| compound | space group | case | theory | remark | EA [eV] |
|---|---|---|---|---|---|
| SiTe2 (silicon ditelluride) | - | point defect v_Te^× (site 2 of 2) in a sheet, 24-atom supercell | mBEEF | - | 3.7 |
| Ba2PtPd | #11 | (010) facet, 6.9 Å thin film | r²SCAN | - | 2.5 |
| Ga2AlP2Sb | #8 | (010) facet, 8.0 Å thin film | N12-SX | - | 3.7 |
| BeZnTe2 | Cm | (010) surface, 8.2 Å film | r²SCAN | - | 3.2 |
| Cu2CrS4 | #121 | two-dimensional (2D) nanosheet, number of layers: 2 | HSE | - | 4.8 |
| CaMg2P2O8 | P-3 | (10-11) surface, 7.7 Å film | BEEF-vdW | - | 2.5 |
| LiBeAs | #186 | (11-20) facet, 9.6 Å thin film | HISS | - | 3.0 |
| BeAg2I4 | #121 | (101) facet, 11.2 Å thin film | r²SCAN | - | 3.0 |
| Cd2STe | #26 | (010) facet, 22.5 Å thin film | GGA-PBEsol | - | 4.6 |
| In2Al2AsSb3 | #156 | (11-20) facet, 8.8 Å thin film | HSE | - | 3.6 |
| KZnP | #187 | (11-20) facet, 10.1 Å thin film | r²SCAN | - | 2.3 |
| BaSnS3 | Pnma | (001) surface, 14.5 Å film | r²SCAN | - | 3.6 |
| Ba2SnTe3 | C2/c | (001) surface, 4.5 Å film | r²SCAN | - | 3.0 |
| Ta3O7F | Cmmm | (010) surface, 16.0 Å film | EV93 | - | 2.5 |
| Sn2S3 (ditin trisulfide) | - | point defect Sn_S^× (3-fold site) in a sheet, 30-atom supercell | GGA-PBEsol | doubtful | 5.2 |
| MgLa2PtO6 | P21/c | (010) surface, 11.3 Å film | EV93 | - | 3.8 |